Computed values

[r2SCAN] A15 trivanadium silicide [No. 223], (100)-oriented surface: surface energy σ = 2.51 J/m²
[PBEsol] CaPtGe [Pnma], (201) surface: surface energy σ = 1.07 J/m²
[r2SCAN] Sc6Pd7Al16 [No. 225], (110)-oriented surface: surface energy σ = 1.46 J/m²
[r2SCAN] BaZnPF [No. 129], (102)-oriented surface: surface energy σ = 0.52 J/m²
[r2SCAN] wollastonite (monocalcium silicate) [No. 2], (10-1)-oriented surface: surface energy σ = 0.89 J/m²
[r2SCAN] Ta4GaB [P4/nbm], (001) surface: surface energy σ = 2.66 J/m²
[r2SCAN+U] Cu2CoTeO6 [No. 24], (111)-oriented surface: surface energy σ = 1.09 J/m²
[r2SCAN+rVV10] ScTi2N2 [No. 166], (01-15)-oriented surface: surface energy σ = 1.88 J/m²
[r2SCAN] Mg6GaGe2 [No. 189], (30-32)-oriented surface: surface energy σ = 0.81 J/m²
[r2SCAN] alpha-titanium aluminium carbide 312, (10-11)-oriented surface: surface energy σ = 2.31 J/m²
[r2SCAN] Ba3La4O9 [No. 9], (10-1)-oriented surface: surface energy σ = 0.84 J/m²
[r2SCAN] VFe4 [No. 69], (113)-oriented surface: surface energy σ = 2.72 J/m²
[r2SCAN] La7YAl8O24 [No. 221], (110)-oriented surface (remark: perhaps lowered by a distortion): surface energy σ = 1.99 J/m²
[r2SCAN] Lu2Cu2Sn [No. 127], (101)-oriented surface: surface energy σ = 1.42 J/m²
[r2SCAN] BiInO4 [Cmmm], (010) surface: surface energy σ = 0.63 J/m²
[r2SCAN+rVV10] Cu2HgSnTe4 [No. 82], (116)-oriented surface: surface energy σ = 0.49 J/m²